Relaxed structures from a DFT study of Pb at the Σ3 (112)[1-10] symmetric tilt grain boundary in bcc Mo

They can include metastable forms and reference structures, such as a clean host or a free molecule. Learned potentials proposed many of the starting structures, and made any amorphous part.

A periodic cell (119 Mo and 1 Pb atoms), relaxed in r2SCAN with the first 18 atoms held:
120
Lattice="8.9117 0 0 4.4559 8.186 0 0 0 25.8702" pbc="T T T"
Mo 2.228 0.467 0
Mo 6.684 0.467 0
Mo 2.228 3.196 0
Mo 6.684 3.196 0
Mo 6.684 5.924 0
Mo 11.14 5.924 0
Mo 4.456 2.271 1.358
Mo 8.912 2.271 1.358
Mo 4.456 5 1.358
Mo 8.912 5 1.358
Mo 4.456 7.728 1.358
Mo 8.912 7.728 1.358
Mo 4.456 2.271 24.513
Mo 8.912 2.271 24.513
Mo 4.456 5 24.513
Mo 8.912 5 24.513
Mo 4.456 7.728 24.513
Mo 8.912 7.728 24.513
Mo 2.226 1.376 2.608
Mo 6.683 1.376 2.609
Mo 6.683 4.103 2.605
Mo 11.137 4.104 2.606
Mo 6.683 6.833 2.605
Mo 11.138 6.833 2.605
Mo 4.453 0.453 3.89
Mo 8.908 0.453 3.895
Mo 4.453 3.182 3.892
Mo 8.909 3.185 3.891
Mo 4.452 5.909 3.889
Mo 8.908 5.906 3.896
Mo 2.22 2.281 5.169
Mo 6.683 2.282 5.169
Mo 6.678 5.013 5.17
Mo 11.137 5.013 5.169
Mo 6.679 7.736 5.171
Mo 11.135 7.736 5.172
Mo 8.908 1.382 6.447
Mo 4.451 1.378 6.459
Mo 4.451 4.106 6.461
Mo 8.908 4.097 6.474
Mo 4.452 6.836 6.454
Mo 8.908 6.833 6.455
Mo 2.236 0.474 7.737
Mo 6.668 0.474 7.737
Mo 2.214 3.212 7.738
Mo 6.689 3.211 7.739
Mo 6.687 5.926 7.746
Mo 11.129 5.924 7.747
Mo 4.45 2.308 9.015
Mo 8.907 2.292 9.043
Mo 4.451 5.011 9.027
Mo 8.906 5.058 9.035
Mo 4.449 7.724 8.961
Mo 8.907 7.746 9.026
Mo 2.285 1.413 10.277
Mo 6.614 1.413 10.278
Mo 6.678 4.114 10.312
Mo 11.133 4.114 10.314
Mo 6.657 6.835 10.336
Mo 11.153 6.833 10.338
Mo 4.448 0.49 11.56
Pb 8.905 0.512 11.627
Mo 4.447 3.22 11.581
Mo 8.903 3.341 11.572
Mo 4.449 5.837 11.585
Mo 8.904 5.97 11.575
Mo 2.226 2.265 12.953
Mo 6.668 2.263 12.95
Mo 6.68 4.968 12.97
Mo 11.124 4.97 12.97
Mo 6.74 7.662 12.996
Mo 11.064 7.664 12.994
Mo 4.447 0.41 14.298
Mo 4.447 3.145 14.289
Mo 8.903 3.157 14.315
Mo 4.446 5.879 14.328
Mo 8.903 5.869 14.313
Mo 8.903 0.422 14.385
Mo 2.225 1.336 15.579
Mo 6.67 1.336 15.579
Mo 2.219 4.059 15.572
Mo 6.677 4.058 15.571
Mo 6.681 6.78 15.568
Mo 11.126 6.781 15.57
Mo 4.449 2.247 16.838
Mo 4.45 4.976 16.849
Mo 8.906 7.708 16.848
Mo 8.905 2.255 16.857
Mo 8.905 4.976 16.856
Mo 4.449 7.709 16.854
Mo 2.224 0.434 18.131
Mo 6.677 0.434 18.132
Mo 2.223 3.164 18.133
Mo 6.678 3.164 18.132
Mo 6.676 5.892 18.13
Mo 11.136 5.891 18.131
Mo 4.45 1.345 19.416
Mo 8.907 1.343 19.417
Mo 4.451 4.071 19.414
Mo 8.906 4.074 19.416
Mo 4.452 6.801 19.422
Mo 8.907 6.802 19.417
Mo 2.223 2.256 20.704
Mo 6.679 2.256 20.704
Mo 6.681 4.985 20.707
Mo 11.134 4.985 20.707
Mo 6.679 7.713 20.707
Mo 11.135 7.712 20.707
Mo 4.452 0.437 21.981
Mo 8.909 0.438 21.982
Mo 4.453 3.165 21.981
Mo 8.908 3.164 21.982
Mo 4.453 5.893 21.979
Mo 8.908 5.892 21.981
Mo 2.227 1.366 23.265
Mo 6.683 1.366 23.265
Mo 6.682 4.094 23.265
Mo 11.139 4.094 23.265
Mo 6.683 6.823 23.265
Mo 11.138 6.824 23.265

A periodic cell (119 Mo and 1 Pb atoms), relaxed in r2SCAN with the first 18 atoms held:
120
Lattice="8.9117 0 0 4.4559 8.186 0 0 0 25.8702" pbc="T T T"
Mo 2.228 0.467 0
Mo 6.684 0.467 0
Mo 2.228 3.196 0
Mo 6.684 3.196 0
Mo 6.684 5.924 0
Mo 11.14 5.924 0
Mo 4.456 2.271 1.358
Mo 8.912 2.271 1.358
Mo 4.456 5 1.358
Mo 8.912 5 1.358
Mo 4.456 7.728 1.358
Mo 8.912 7.728 1.358
Mo 4.456 2.271 24.513
Mo 8.912 2.271 24.513
Mo 4.456 5 24.513
Mo 8.912 5 24.513
Mo 4.456 7.728 24.513
Mo 8.912 7.728 24.513
Mo 2.227 1.372 2.606
Mo 6.683 1.37 2.607
Mo 6.682 4.1 2.605
Mo 11.138 4.1 2.605
Mo 6.683 6.83 2.607
Mo 11.138 6.829 2.606
Mo 4.453 0.447 3.889
Mo 8.907 0.446 3.888
Mo 4.453 3.174 3.891
Mo 8.909 3.174 3.89
Mo 4.452 5.902 3.89
Mo 8.909 5.902 3.889
Mo 2.223 2.267 5.167
Mo 6.679 2.27 5.168
Mo 6.679 4.997 5.168
Mo 11.135 5 5.167
Mo 6.679 7.723 5.164
Mo 11.135 7.725 5.171
Mo 4.452 1.363 6.456
Mo 8.907 1.362 6.456
Mo 4.449 4.093 6.454
Mo 8.909 4.093 6.454
Mo 4.454 6.825 6.452
Mo 8.905 6.824 6.453
Mo 2.224 0.453 7.734
Mo 6.68 0.454 7.74
Mo 2.223 3.189 7.731
Mo 6.679 3.185 7.746
Mo 6.679 5.911 7.748
Mo 11.135 5.91 7.754
Mo 4.461 2.28 9.01
Mo 8.895 2.28 9.01
Mo 4.443 5.017 9.011
Mo 8.913 5.016 9.01
Mo 4.446 7.735 9.029
Mo 8.91 7.736 9.029
Mo 2.22 1.347 10.236
Mo 6.677 1.348 10.314
Mo 6.677 4.088 10.307
Mo 11.132 4.087 10.293
Mo 6.677 6.797 10.311
Mo 11.132 6.829 10.315
Mo 4.498 3.216 11.535
Mo 8.853 3.217 11.536
Mo 4.445 0.446 11.576
Mo 8.906 0.445 11.574
Mo 4.439 5.917 11.566
Mo 8.912 5.917 11.566
Pb 2.219 2.182 12.936
Mo 6.674 2.249 12.939
Mo 6.674 4.961 12.938
Mo 11.128 5.058 12.938
Mo 6.673 7.548 12.94
Mo 11.132 7.734 12.938
Mo 4.444 0.434 14.297
Mo 8.906 0.434 14.298
Mo 4.498 3.205 14.338
Mo 8.852 3.204 14.336
Mo 4.438 5.905 14.305
Mo 8.911 5.907 14.306
Mo 2.219 1.339 15.637
Mo 6.676 1.34 15.56
Mo 2.219 4.078 15.579
Mo 6.676 4.081 15.566
Mo 6.676 6.789 15.563
Mo 11.132 6.821 15.559
Mo 4.446 7.727 16.844
Mo 8.91 7.728 16.844
Mo 4.462 2.272 16.863
Mo 8.894 2.272 16.863
Mo 4.443 5.009 16.862
Mo 8.913 5.009 16.862
Mo 2.224 0.447 18.139
Mo 6.679 0.446 18.132
Mo 2.224 3.182 18.14
Mo 6.678 3.178 18.126
Mo 6.679 5.904 18.125
Mo 11.134 5.903 18.117
Mo 4.452 1.358 19.416
Mo 8.908 1.358 19.416
Mo 4.449 4.088 19.418
Mo 8.909 4.088 19.418
Mo 4.454 6.82 19.419
Mo 8.905 6.819 19.419
Mo 2.223 2.264 20.705
Mo 6.68 2.267 20.705
Mo 6.68 4.994 20.704
Mo 11.136 4.997 20.705
Mo 6.68 7.72 20.709
Mo 11.135 7.722 20.701
Mo 4.454 0.443 21.982
Mo 8.908 0.443 21.983
Mo 4.454 3.172 21.98
Mo 8.909 3.172 21.981
Mo 4.453 5.899 21.981
Mo 8.909 5.899 21.983
Mo 2.227 1.37 23.265
Mo 6.683 1.368 23.264
Mo 6.683 4.098 23.267
Mo 11.139 4.098 23.265
Mo 6.683 6.828 23.263
Mo 11.138 6.826 23.265

A periodic cell (119 Mo and 1 Pb atoms), relaxed in r2SCAN with the first 18 atoms held:
120
Lattice="8.9117 0 0 4.4559 8.186 0 0 0 25.8702" pbc="T T T"
Mo 2.228 0.467 0
Mo 6.684 0.467 0
Mo 2.228 3.196 0
Mo 6.684 3.196 0
Mo 6.684 5.924 0
Mo 11.14 5.924 0
Mo 4.456 2.271 1.358
Mo 8.912 2.271 1.358
Mo 4.456 5 1.358
Mo 8.912 5 1.358
Mo 4.456 7.728 1.358
Mo 8.912 7.728 1.358
Mo 4.456 2.271 24.513
Mo 8.912 2.271 24.513
Mo 4.456 5 24.513
Mo 8.912 5 24.513
Mo 4.456 7.728 24.513
Mo 8.912 7.728 24.513
Mo 2.227 1.366 2.611
Mo 6.683 1.369 2.608
Mo 6.683 4.097 2.607
Mo 11.139 4.099 2.609
Mo 6.683 6.823 2.603
Mo 11.139 6.823 2.614
Mo 4.453 0.441 3.894
Mo 8.911 0.441 3.894
Mo 4.451 3.171 3.89
Mo 8.912 3.172 3.89
Mo 4.456 5.903 3.891
Mo 8.906 5.903 3.891
Mo 2.224 2.264 5.156
Mo 6.68 2.262 5.174
Mo 6.68 4.989 5.177
Mo 11.137 4.981 5.181
Mo 6.681 7.719 5.171
Mo 11.136 7.716 5.17
Mo 4.466 1.356 6.449
Mo 8.896 1.355 6.449
Mo 4.443 4.093 6.45
Mo 8.918 4.093 6.451
Mo 4.445 6.805 6.458
Mo 8.917 6.805 6.458
Mo 2.224 0.421 7.671
Mo 6.682 0.427 7.748
Mo 6.681 3.181 7.747
Mo 2.225 3.171 7.756
Mo 6.681 5.884 7.751
Mo 11.137 5.928 7.756
Mo 4.525 2.294 8.992
Mo 8.835 2.294 8.992
Mo 4.455 5 9.028
Mo 8.905 4.999 9.028
Mo 4.459 7.722 9.049
Mo 8.9 7.723 9.048
Mo 6.678 1.335 10.325
Mo 6.679 4.063 10.339
Mo 11.134 4.162 10.308
Mo 6.679 6.707 10.333
Mo 11.135 6.791 10.325
Pb 2.223 1.345 10.357
Mo 4.528 0.389 11.642
Mo 8.826 0.389 11.638
Mo 4.447 3.164 11.578
Mo 8.907 3.163 11.579
Mo 4.445 5.883 11.603
Mo 8.909 5.883 11.602
Mo 2.221 2.303 13.023
Mo 6.675 2.27 12.961
Mo 6.675 4.964 12.953
Mo 11.131 4.995 12.961
Mo 6.674 7.689 12.966
Mo 11.133 7.708 12.956
Mo 4.447 0.472 14.327
Mo 8.906 0.474 14.326
Mo 4.448 3.201 14.312
Mo 8.904 3.204 14.312
Mo 4.443 5.923 14.313
Mo 8.909 5.924 14.313
Mo 6.677 6.829 15.547
Mo 2.221 1.369 15.574
Mo 6.677 1.365 15.56
Mo 6.678 4.093 15.566
Mo 11.133 4.098 15.576
Mo 11.134 6.824 15.573
Mo 4.455 5.022 16.849
Mo 8.903 5.021 16.849
Mo 4.452 7.749 16.849
Mo 8.905 7.749 16.849
Mo 4.451 2.293 16.852
Mo 8.906 2.294 16.852
Mo 2.224 0.464 18.126
Mo 6.68 0.466 18.128
Mo 2.224 3.194 18.128
Mo 6.68 3.193 18.127
Mo 6.679 5.922 18.13
Mo 11.135 5.923 18.131
Mo 4.452 1.371 19.417
Mo 8.908 1.37 19.417
Mo 4.452 4.1 19.416
Mo 8.908 4.101 19.416
Mo 4.452 6.828 19.416
Mo 8.908 6.827 19.416
Mo 2.225 2.276 20.703
Mo 6.681 2.277 20.703
Mo 6.681 5.006 20.701
Mo 11.137 5.005 20.704
Mo 6.68 7.734 20.703
Mo 11.136 7.734 20.703
Mo 4.453 0.451 21.979
Mo 8.91 0.451 21.98
Mo 4.454 3.18 21.98
Mo 8.909 3.18 21.98
Mo 4.454 5.909 21.979
Mo 8.909 5.908 21.98
Mo 2.227 1.374 23.264
Mo 6.683 1.373 23.264
Mo 6.683 4.101 23.265
Mo 11.14 4.102 23.264
Mo 6.684 6.83 23.264
Mo 11.139 6.831 23.264

A slab (119 Mo and 1 Pb atoms), relaxed in r2SCAN with the first 18 atoms held:
120
Lattice="8.9117 0 0 4.4559 8.186 0 0 0 37.14" pbc="T T F"
Mo 4.454 2.361 16.59
Mo 8.91 2.361 16.59
Mo 4.454 5.09 16.59
Mo 8.91 5.09 16.59
Mo 4.454 7.818 16.59
Mo 8.91 7.818 16.59
Mo 2.226 0.507 17.919
Mo 6.682 0.507 17.919
Mo 2.226 3.236 17.919
Mo 6.682 3.236 17.919
Mo 6.682 5.965 17.919
Mo 11.138 5.965 17.919
Mo 4.454 2.205 19.281
Mo 8.91 2.205 19.281
Mo 4.454 4.934 19.281
Mo 8.91 4.934 19.281
Mo 4.454 7.663 19.281
Mo 8.91 7.663 19.281
Mo 4.452 0.483 6.511
Mo 8.908 0.483 6.511
Mo 4.452 3.211 6.511
Mo 8.908 3.211 6.511
Mo 4.452 5.94 6.511
Mo 8.908 5.94 6.511
Mo 2.225 1.407 7.585
Mo 6.68 1.407 7.586
Mo 6.68 4.136 7.586
Mo 11.136 4.136 7.586
Mo 6.68 6.864 7.585
Mo 11.136 6.864 7.586
Mo 4.454 2.392 8.878
Mo 8.91 2.392 8.879
Mo 4.454 5.121 8.879
Mo 8.91 5.121 8.878
Mo 4.454 7.85 8.878
Mo 8.91 7.85 8.879
Mo 2.227 0.547 10.158
Mo 6.682 0.547 10.158
Mo 2.227 3.275 10.158
Mo 6.682 3.276 10.158
Mo 6.682 6.004 10.158
Mo 11.138 6.004 10.158
Mo 4.454 1.45 11.486
Mo 8.91 1.45 11.486
Mo 4.454 4.179 11.486
Mo 8.91 4.179 11.486
Mo 4.454 6.908 11.486
Mo 8.91 6.908 11.486
Mo 2.226 2.341 12.752
Mo 6.682 2.341 12.752
Mo 6.682 5.07 12.752
Mo 11.138 5.07 12.752
Mo 6.682 7.799 12.752
Mo 11.138 7.799 12.752
Mo 4.455 0.536 14.034
Mo 8.91 0.536 14.034
Mo 4.454 3.265 14.034
Mo 8.91 3.265 14.034
Mo 4.454 5.993 14.034
Mo 8.91 5.993 14.034
Mo 2.226 1.451 15.311
Mo 6.683 1.451 15.311
Mo 6.682 4.18 15.311
Mo 11.138 4.18 15.311
Mo 6.683 6.909 15.311
Mo 11.138 6.909 15.311
Mo 2.227 1.326 20.532
Mo 6.683 1.324 20.533
Mo 2.226 4.053 20.535
Mo 6.682 4.054 20.532
Mo 6.683 6.785 20.538
Mo 11.138 6.784 20.533
Mo 4.455 0.401 21.828
Mo 8.91 0.4 21.828
Mo 4.454 3.126 21.832
Mo 8.912 3.125 21.832
Mo 4.453 5.854 21.829
Mo 8.911 5.854 21.829
Mo 2.227 2.221 23.111
Mo 6.684 2.228 23.103
Mo 6.683 4.953 23.1
Mo 11.139 4.956 23.104
Mo 6.683 7.68 23.098
Mo 11.139 7.682 23.104
Mo 4.455 1.302 24.401
Mo 8.913 1.302 24.401
Mo 4.452 4.032 24.395
Mo 8.916 4.033 24.395
Mo 4.46 6.768 24.389
Mo 8.908 6.768 24.389
Mo 2.229 0.411 25.683
Mo 6.684 0.406 25.654
Mo 2.228 3.134 25.659
Mo 6.684 3.13 25.665
Mo 6.685 5.864 25.664
Mo 11.14 5.86 25.672
Mo 4.455 2.233 26.984
Mo 8.914 2.233 26.984
Mo 4.444 4.964 26.971
Mo 8.924 4.964 26.97
Mo 4.457 7.692 26.995
Mo 8.912 7.692 26.995
Mo 6.684 4.069 28.246
Mo 2.228 1.332 28.253
Mo 6.685 1.346 28.255
Mo 2.229 4.049 28.29
Mo 6.685 6.765 28.254
Mo 11.141 6.838 28.266
Mo 4.491 3.129 29.52
Mo 8.877 3.131 29.521
Mo 4.438 5.832 29.538
Mo 8.932 5.834 29.537
Mo 4.416 0.381 29.574
Mo 8.953 0.382 29.573
Mo 6.685 2.171 30.626
Mo 6.683 4.863 30.633
Mo 11.14 4.93 30.605
Mo 6.683 7.481 30.628
Mo 11.142 7.692 30.613
Pb 2.226 2.083 31.267

A slab (120 Mo and 1 Pb atoms), relaxed in r2SCAN with the first 18 atoms held:
121
Lattice="8.9117 0 0 4.4559 8.186 0 0 0 37.14" pbc="T T F"
Mo 4.454 2.361 16.59
Mo 8.91 2.361 16.59
Mo 4.454 5.09 16.59
Mo 8.91 5.09 16.59
Mo 4.454 7.818 16.59
Mo 8.91 7.818 16.59
Mo 2.226 0.507 17.919
Mo 6.682 0.507 17.919
Mo 2.226 3.236 17.919
Mo 6.682 3.236 17.919
Mo 6.682 5.965 17.919
Mo 11.138 5.965 17.919
Mo 4.454 2.205 19.281
Mo 8.91 2.205 19.281
Mo 4.454 4.934 19.281
Mo 8.91 4.934 19.281
Mo 4.454 7.663 19.281
Mo 8.91 7.663 19.281
Mo 4.452 0.483 6.511
Mo 8.908 0.483 6.511
Mo 4.452 3.211 6.511
Mo 8.908 3.211 6.511
Mo 4.452 5.94 6.511
Mo 8.908 5.94 6.511
Mo 2.224 1.407 7.586
Mo 6.68 1.407 7.586
Mo 6.68 4.136 7.586
Mo 11.136 4.136 7.586
Mo 6.68 6.864 7.586
Mo 11.136 6.864 7.586
Mo 4.454 2.393 8.878
Mo 8.91 2.393 8.879
Mo 4.454 5.121 8.878
Mo 8.91 5.121 8.879
Mo 4.454 7.85 8.879
Mo 8.91 7.85 8.879
Mo 2.226 0.547 10.158
Mo 6.682 0.547 10.158
Mo 2.226 3.276 10.158
Mo 6.682 3.276 10.158
Mo 6.682 6.004 10.158
Mo 11.138 6.004 10.158
Mo 4.454 1.451 11.486
Mo 8.91 1.451 11.486
Mo 4.454 4.179 11.486
Mo 8.91 4.179 11.486
Mo 4.454 6.908 11.486
Mo 8.91 6.908 11.486
Mo 2.226 2.341 12.752
Mo 6.682 2.342 12.752
Mo 6.682 5.07 12.752
Mo 11.138 5.07 12.752
Mo 6.682 7.799 12.752
Mo 11.138 7.799 12.752
Mo 4.454 0.536 14.035
Mo 8.91 0.536 14.034
Mo 4.454 3.265 14.035
Mo 8.91 3.265 14.035
Mo 4.454 5.993 14.034
Mo 8.91 5.994 14.035
Mo 2.226 1.451 15.311
Mo 6.682 1.451 15.311
Mo 6.682 4.18 15.311
Mo 11.138 4.18 15.311
Mo 6.682 6.909 15.311
Mo 11.138 6.909 15.311
Mo 2.226 1.327 20.534
Mo 6.682 1.327 20.535
Mo 2.226 4.055 20.534
Mo 6.682 4.055 20.534
Mo 6.682 6.785 20.535
Mo 11.138 6.785 20.535
Mo 4.454 0.401 21.833
Mo 8.909 0.4 21.832
Mo 4.454 3.127 21.831
Mo 8.91 3.127 21.831
Mo 4.454 5.856 21.832
Mo 8.91 5.857 21.83
Mo 2.226 2.228 23.104
Mo 6.682 2.229 23.105
Mo 6.683 4.957 23.102
Mo 11.137 4.958 23.103
Mo 6.683 7.686 23.099
Mo 11.137 7.685 23.099
Mo 4.454 1.307 24.399
Mo 8.91 1.306 24.394
Mo 4.454 4.034 24.398
Mo 8.91 4.041 24.397
Mo 4.454 6.761 24.396
Mo 8.91 6.765 24.398
Mo 2.233 0.41 25.666
Mo 6.676 0.411 25.666
Mo 2.227 3.142 25.664
Mo 6.68 3.143 25.664
Mo 6.682 5.871 25.663
Mo 11.138 5.871 25.663
Mo 4.454 2.232 27
Mo 8.909 2.232 26.973
Mo 4.454 4.961 26.989
Mo 8.909 4.968 26.992
Mo 4.453 7.697 26.984
Mo 8.91 7.691 26.999
Mo 2.229 1.353 28.262
Mo 6.679 1.354 28.262
Mo 2.227 4.082 28.256
Mo 6.681 4.081 28.256
Mo 6.682 6.813 28.267
Mo 11.136 6.813 28.266
Mo 8.908 0.364 29.541
Mo 8.909 3.07 29.503
Mo 4.453 5.842 29.537
Mo 4.452 0.377 29.575
Mo 4.454 3.084 29.578
Mo 8.909 5.841 29.6
Mo 6.655 4.92 30.643
Mo 11.163 4.92 30.643
Mo 2.196 2.184 30.67
Mo 6.71 2.183 30.671
Mo 6.661 7.647 30.651
Mo 11.156 7.648 30.65
Pb 8.909 4.013 32.287
